Calculated properties

Q: What does rev-vdW-DF2 give for the reaction ZrBr3* → ZrBr2* + Br* on Si-terminated ZrSi2(021) (axes c < a < b) (remark: this method missed its lab check)?
A: The Ea from the adsorbed reactant is 0.67 eV.

Task: estimate the r2SCAN+rVV10//rev-vdW-DF2 result for the reaction CCN* → C2* + N* on Si-terminated MnP-type RhSi(011) (axes b < a < c) (remark: the same calculation in rev-vdW-DF2 missed its lab check).
Answer: Ea from the adsorbed reactant 2.59 eV